Calculated properties

crystal, symmetry, functional, computed margin of the split-off energy over the gap that the coupling leaves [eV]
Li2AgSb, "F-43m, no. 216", derived from HSE06 and from a study of the band edges with spin-orbit coupling (r²SCAN), -0.14